Calculated properties

MACE-MPA-0 (machine-learned potential) run on tetragonal SrPdZnGa2 intermetallic (space group I-4m2), neutral Pd vacancy (VPd), 25-atom simulation cell, with respect to the elemental phases finished: E_form = 1.5 eV
DFT (LDA) run on monoclinic In4TeS3 (space group Pm), neutral S vacancy (VS) (site 2 of 3), 32-atom simulation cell, with respect to the elemental phases (remark: doubtful: it includes the strain energy of another functional's geometry) finished: E_form = 2.7 eV
DFT (PBEsol) run on orthorhombic Hf2ZrNbN4 (hafnium zirconium niobium nitride) (space group Pmm2), neutral Nb antisite on the Hf site (NbHf) (site 2 of 2), 32-atom simulation cell, with respect to the elemental phases finished: E_form = 1.4 eV
hybrid DFT (HSE06) run on trigonal Nb2WMoSe8 (niobium tungsten molybdenum selenide) (space group P3m1), neutral Nb vacancy (VNb) (site 2 of 2), 36-atom simulation cell, with respect to the elemental phases (remark: doubtful: it includes the strain energy of another functional's geometry) finished: E_form = 5.4 eV
hybrid DFT (HSE06) run on tetragonal MnSr2Si2O7 (space group P-421m), neutral Cu interstitial (Cu_i), 48-atom simulation cell, with respect to the elemental phases finished: E_form = 3.4 eV
N12 run on tetragonal La2CuGa4Al3 intermetallic (space group P-4m2), neutral La vacancy (VLa), 30-atom simulation cell, with respect to the elemental phases (remark: doubtful: it includes the strain energy of another functional's geometry) finished: E_form = 4.7 eV
hybrid DFT (HSE06) run on trigonal Ti6AuAs2 (titanium gold arsenide) (space group P31m), neutral As vacancy (VAs), 27-atom simulation cell, with respect to the elemental phases (remark: doubtful: it includes the strain energy of another functional's geometry) finished: E_form = 5.2 eV
hybrid DFT (HSE06) run on trigonal Sn3Pb3S4Se2 (space group P3m1), neutral Se vacancy (VSe) (next to 3 Pb and 3 Sn), 36-atom simulation cell, with respect to the elemental phases (remark: doubtful: it includes the strain energy of another functional's geometry) finished: E_form = 1.8 eV